DFT results

| crystal | symmetry | system | method | remark | result |
|---|---|---|---|---|---|
| clean (110) surface of molybdenum | - | tricarbonyl(cycloheptatriene)molybdenum adsorbed on a full inhibitor layer of pyridine (bound by pyridine → C5H4N* + ½ H2; 4.6 per nm²), less one molecule per cell,, 10 Pa gas pressure, 1.54 nm² cell | transition-state theory on r2SCAN+rVV10 | not checked against measurements; with estimated vibrations | lg θeq for molecular adsorption at 250 °C, with no reactions considered -6.8 |
| Sc-doped zinc-blende GaN (50% of cations replaced) | - | zero stress, one Ga24Sc24N48 special quasirandom structure (SQS) | DFT (LDA) | not checked against measurements | ΔE vs. wurtzite (B4) 101.3 meV per formula unit |
| Si dangling bond with three C neighbors and an added F atom near the 4H-SiC(11-20)/SiO2 interface | - | site 0.8 Å into 4H-SiC from slab interface 1 | DFT (r2SCAN) | one site in one model; shallow levels aren't counted; a lower structure may be missing | q(EF = E_VBM), 4H-SiC 1 e; stable charge q for a Fermi energy at the 4H-SiC conduction-band edge 0.00 e |
| amorphous In-Ga-Zn oxide (In:Ga:Zn = 5:1:3) | - | O atom (bonded to 3 In and 1 Zn at 2.07 to 2.24 Å), defect-free, quenched sample 3 | LAK on r2SCAN geometries | such values missed their lab check; a learned potential made the glass | C_Q(¹⁷O) -0.78 MHz |
| hydroxylated (101) face of α-cristobalite (SiO2) bearing 4.9 Q³ silanols per nm² | - | etch step (*O)3Si(CH3) + H2O(g) → (*O)3Si(OH) + CH4(g) (H2O replacing CH3), 1.63 nm² surface cell | r2SCAN+rVV10 | charges from the smooth valence density | Bader charge on the reacting Si in the TS 3.19 e; Bader charge on the reacting C in the TS -0.61 e; Bader charge on the reacting O in the TS -1.44 e; Bader charge on the reacting H in the TS 0.54 e |
| Cu at the coincidence interface of Rh(111) with Ti-terminated TiN(111) | - | one solute atom per 1.00 nm², matched at 16:13 surface cells, rotated by 13.9°, TiN strained by -0.4% and -0.4% | RPBE | the same calculation in r2SCAN missed its lab check; an idealized interface, with no sites tried inside the TiN; the conductor would break within itself first | change in ideal work of separation per segregant atom, Rice-Wang thermodynamic model, segregant on the TiN fracture surface (negative if embrittling) -0.18 eV |
| single Pd atom on free-standing ML 1H-WSe2 with an in-plane Se divacancy, both vacancies in the top face at adjacent sites | - | at the site where it settles coming from above | r2SCAN+rVV10 | this method missed its lab check | z − z_mid, with z_mid the mid-plane of the sheet 1.84 Å |
| gaseous SiBr(CH3)3 | - | - | ωB97X-D3(BJ) | - | μ_tot 2.55 D |
| amorphous In-Zn-O with In:Zn = 1:1 | - | O atom (neighbours Zn at 1.96 Å (which has 4 O), Zn at 2.02 Å (4 O), In at 2.26 Å (5 O), In at 2.27 Å (6 O); 2.52 Å from the defect) at an O vacancy (charge +2; the missing O was bonded to 2 In and 1 Zn; nearest metals In at 2.1 Å, Zn at 2.2 Å, In at 2.3 Å, Zn at 2.9 Å and In at 2.9 Å), 1 eV broadening, energies calibrated against the measured ZnO peak | r2SCAN with half a core hole | not checked against measurements; a learned potential made the glass | O K-edge XAS peak cross-section (1st of 3 peaks) 1.05 Mb; absolute height of the 2nd of 3 peaks in the oxygen K-edge absorption spectrum 1.17 Mb; σ_peak (O K-edge XAS, peak 3 of 3) 0.44 Mb |
| complex of one oxygen vacancy and one added chlorine atom near the boundary between an amorphous Al2O3 film and bixbyite-phase In2O3(001) | - | located in bixbyite-type In2O3 at a distance of 4.7 Å from interface 1 | DFT (r2SCAN) | one site in one model; shallow levels aren't counted | stable charge state across the band gap of bixbyite In2O3 1 e |
| gaseous AlH(NH2) | - | name: amidohydridoaluminium | ωB97X-D3(BJ) | - | Hirshfeld partial charge on aluminum 0.34 e; Hirshfeld atomic charge of the terminal H on the Al centre -0.15 e; Hirshfeld fragment charge of the amide (NH2) ligand -0.19 e; net Hirshfeld spin population at the Al site 0.83; Hirshfeld ρs of the terminal H at the central Al 0.11; Hirshfeld spin population on the NH2 ligand 0.06 |
| isolated neutral S–Ti diatomic system | - | most stable electronic state found | scalar-relativistic r2SCAN | - | HOMO level at 1 Å separation -3.28 eV; HOMO level at 1.1 Å separation -2.95 eV; HOMO level at 1.2 Å separation -3.05 eV; HOMO level at 1.3 Å separation -3.36 eV; HOMO level at 1.4 Å separation -3.32 eV; HOMO level at 1.5 Å separation -3.42 eV |
| gas-phase DEA reaction CH2FI + e⁻ → CH2F + I⁻ | - | - | ωB97M-V//ωB97X-D3(BJ) | not checked against measurements | 0 K thermochemical limit for the reaction -0.72 eV |
| Rh | Fm-3m, #225 | N_i defect, N2 partial pressure of 1 bar, provided no compound precipitates | r2SCAN+rVV10 on rescaled r2SCAN geometries | the same calculation in r2SCAN missed its lab check on heats of solution | log10 of the nitrogen solubility (atoms per host atom) at 100 °C -26.8; log10 of the nitrogen solubility (atoms per host atom) at 400 °C -16.8; log10 of the nitrogen solubility (atoms per host atom) at 800 °C -12.1 |
| cleavage of the Si–H bond in the SiH2(SiH3)–H cluster model of silicon by F⁻ in aqueous solution | - | 3 additional explicit H₂O, etchant at 1 mol L⁻¹, associative reaction path | LC-ωPBE-D3(BJ)/SMD//B3LYP-D4 | this method missed its lab check | overall free-energy barrier ΔG‡ (25 °C, largest climb from the reactants or any earlier minimum) 118.6 kJ mol⁻¹; common logarithm of the transition-state theory (TST) rate per bond per second in 1 molar etchant at 25 °C -8.0 |
| amorphous HfO2 surface bearing 6.7 OH groups per nm² | - | (cyclopentadienyl)tris(dimethylamido)hafnium adsorbed on a full inhibitor layer of aniline (bound by aniline + OH* → C6H6N* + H2O; 4.2 per nm²), 1.19 nm² supercell | r2SCAN+rVV10 | not checked against measurements; one patch of a glass that a learned potential made | molecular adsorption energy (negative if bound) -0.73 eV |
| SiCl2I adsorbed on Ni-terminated δ-Ni2Si(100) (axes b < a < c) | - | - | optB88-vdW//rev-vdW-DF2 | the same calculation in rev-vdW-DF2 missed its lab check; a bond is so stretched that an adsorbate may be little more than its pieces; some starts fell apart, so it may be short-lived | formation energy ΔEf with respect to gaseous HCl, SiH4, HI and H2 -4.53 eV |
| amorphous Al2O3 surface bearing 7.2 OH groups per nm² | - | tricarbonyl(trimethylenemethane)ruthenium adsorbed on a full inhibitor layer of ethanol (bound by EtOH + OH* → C2H5O* + H2O; 5.4 per nm²), less one molecule per cell,, 1.11 nm² supercell | transition-state theory on HSE06-D3(BJ)//r2SCAN+rVV10 | not checked against measurements; one patch of a glass that a learned potential made; the slab has a lower form; with estimated vibrations | Arrhenius activation energy Ea,des for desorption of the intact molecule, T = 250 °C 0.77 eV; common logarithm of k_des in s⁻¹ for the molecularly adsorbed species leaving intact at 150 °C 9.5; common logarithm of k_des in s⁻¹ for the molecularly adsorbed species leaving intact at 250 °C 11.3; common logarithm of k_des in s⁻¹ for the molecularly adsorbed species leaving intact at 350 °C 12.4 |
| gas-phase dissociation RhCp(CO)(SMe2)⁺ → RhCp(CO)⁺ + Me2S | - | - | ωB97M-V//ωB97X-D3(BJ) | not checked against measurements | reaction energy for dissociation at 0 K 2.10 eV |
| rock-salt Al0.75Sc0.25N doped with 12.5 at.% B (cation basis) | - | zero stress, one Al30Sc12B6N48 special quasirandom structure (SQS) | r2SCAN+rVV10 | - | ECN of Al 5.4; average bond length of Al 2.032 Å; ECN of Sc 5.7; average bond length of Sc 2.162 Å; ECN of B 3.1; average bond length of B 1.506 Å |
| RuAl | Pm-3m, #221 | surface step with line direction [1-10] on the (110) plane, 1 ML step without reconstruction, from vicinal (2 2 -1) (w_terrace = 6.0 Å), 2nd most stable step-edge termination at mid-range μ in PBEsol, CN_min = 7 (Ru), ΔN_Al = −0.5 per period referenced to bulk and terraces, at the 11-coordinate Al site, neighbour cutoff 3.09 Å | DFT (PBEsol) | - | outward displacement from the bulk position normal to the vicinal surface -0.02 Å; mean bond-length relaxation (d − d_bulk)/d_bulk -0.7 % |
| SrSnO3 in its defect-pyrochlore form | - | stress-free, space group Fd-3m | r2SCAN+rVV10 | not checked against measurements; the defect-pyrochlore cell's phonons weren't tested | average Sr bond length 2.567 Å; ECoN(Sr) 6; average Sn bond length 2.072 Å; ECoN(Sn) 6 |
| gaseous Nb(NtBu)Br2 | - | name: dibromo(tert-butylimido)niobium | ωB97M-V//ωB97X-D3(BJ) | not checked against measurements; spin-contaminated | vertical electron affinity (VEA) 1.54 eV |
| H-passivated Ge0.875Sn0.125(001)-2×1, except at the reaction site, pseudomorphic to Ge with −1.9% in-plane strain | - | reaction Cl* + H* → HCl(g) (recombinative desorption) at the two atoms of one dimer (Ge-Cl and Ge-H), 2.56 nm² surface cell | r2SCAN+rVV10 | this method missed its lab check on barriers; one random arrangement of the alloy | activation energy 1.75 eV; reverse activation energy from the adsorbed products 0.01 eV; overall kinetic barrier for reaction and desorption (largest cumulative climb between any state and a later one) 1.96 eV |
| gas-phase ion-pair formation e⁻ + MoO2(NEt2) → MoO(NEt2)⁺ (rearranged) + O⁻ + e⁻ | - | - | PBE0-D3(BJ)//ωB97X-D3(BJ) | not checked against measurements | 0 K thermochemical limit for the reaction 11.74 eV |
| aqueous cleavage of the Sn-O bond of Sn(OH)3-OZn(OH)(H2O)2 (a cluster model of an oxide of In, Ga, Zn or Sn, such as IGZO or ITO) by HF | - | pathway with the entering group first bound to the metal, at 1 M etchant with 3 more explicit waters | ωB97M-V/C-PCM//B3LYP-D4 | this method missed its lab check; includes the metal's uptake of water; the metal may hold too few waters; forms with a further bridge, which can be much lower, were left out | product-complex free energy at 25 °C, referenced to the free reactants -103.3 kJ mol⁻¹ |
| gas-phase dissociation TiCl(OMe)3 → TiCl(OMe)2 + OCH3 | - | - | PBE0-D3(BJ)//ωB97X-D3(BJ) | not checked against measurements | energy required to break the bond at T = 0 K 3.83 eV |
| gaseous AlMe2Et | - | name: ethyldimethylaluminium | CCSD(T)//ωB97X-D3(BJ) | not checked against measurements; the ion is at best metastable | electron affinity (adiabatic) 0.00 eV; vertical detachment energy (VDE) of the anion 0.70 eV |
| gas-phase oxidative addition Ru(CH3)Cp(CO) + HI → RuH(CH3)CpI(CO) | - | - | ωB97X-D3(BJ) | - | net charge on the Ru atom in reactant 1 by Hirshfeld partitioning 0.32 e; internuclear distance of the reacting I–H bond in the second reactant 1.61 Å; I-H Mayer BO (reacting bond, reactant 2) 0.99; Hirshfeld charge on I in the second reactant -0.06 e |
| reaction W(OH)F4* + H* → WF4* + H2O* on the W(110) surface | - | - | optB88-vdW//rev-vdW-DF2 | this method puts whole depositions too far uphill | energy change of the surface reaction, each species adsorbed on its own 0.82 eV |
| a-Si3N4 with 4.3 NH2/nm² and 4.3 NH/nm² | - | reaction N-H* + MoO2Cl2 → N-MoO2Cl* + HCl at a full inhibitor layer of benzenethiol (bound by PhSH + NH2* → C6H5S* + NH3; 3.4 per nm²), less one molecule per cell,, 10 Pa gas pressure, 1.16 nm² cell | transition-state theory on HSE06-D3(BJ)//r2SCAN+rVV10 | not checked against measurements; its edge-sharing tetrahedra may be unusually reactive; one patch of a glass that a learned potential made; other bonds change too; the slab has a lower form; with estimated vibrations | base-10 logarithm of the reverse rate coefficient in s⁻¹ at 400 °C 5.6; Arrhenius activation energy of the gaseous product's desorption step, 400 °C 0.76 eV; log10 of the desorption rate constant of the gaseous product in s⁻¹ at 400 °C 9.4 |
| N on O's site in amorphous InGaZnO4 (cooled at 270 K/ps) | - | at an O site originally bonded to Ga at 1.83 Å, Ga at 1.99 Å, In at 2.21 Å, In at 2.45 Å | DFT (r2SCAN) | a learned potential made the glass; not checked against measurements, and a related check on crystals missed; the RPA puts such levels lower in energy; one site in one model; may include the glass's own relaxation | (+1/−1) thermodynamic transition level below the conduction band edge 0.90 eV |